{"compound": "WN", "space_group": "Pm-3m", "system": "bound O–vacancy pair, with the vacancy on the N site,, O at a site neighboring 4 W", "method": "r2SCAN+rVV10 on rescaled r2SCAN geometries", "remark": "not checked against measurements; the lowest interstitial has a host atom off its site, which may take a high barrier to reach; in the undisturbed crystal it would dissolve less, bind to vacancies much more strongly and perhaps move faster", "Eb of interstitial O to the vacancy (no ZPE, Eb > 0 for attraction) [eV]": 3.16, "energy released when the vacancy captures an interstitial O atom (positive if exothermic, with r²SCAN zero-point correction) [eV]": 3.16}
{"compound": "HfB2", "space_group": "P6/mmm", "system": "O trapped at a vacancy of Hf, O next to 1 B", "method": "PBEsol on rescaled r2SCAN geometries", "remark": "not checked against measurements", "Eb of interstitial O to the vacancy (no ZPE, Eb > 0 for attraction) [eV]": 1.91, "energy released when the vacancy captures an interstitial O atom (positive if exothermic, with r²SCAN zero-point correction) [eV]": 1.94}
{"compound": "MoSi2", "space_group": "I4/mmm", "system": "O trapped at a vacancy of Mo, O next to 3 Si", "method": "r2SCAN meta-GGA", "remark": "not checked against measurements", "Eb of interstitial O to the vacancy (no ZPE, Eb > 0 for attraction) [eV]": 3.42, "E_bind(O_i–vacancy) incl. ZPE (attraction positive) [eV]": 3.44}